First-principles data

compound	symmetry	system	functional	a-axis lattice thermal conductivity [W m⁻¹ K⁻¹]	lattice thermal conductivity along [010] [W m⁻¹ K⁻¹]	LTC along the c-axis [W m⁻¹ K⁻¹]
Ca₃TeO₆	R3̄, No. 148	T/K = 300	r²SCAN	9.2	9.2	8.5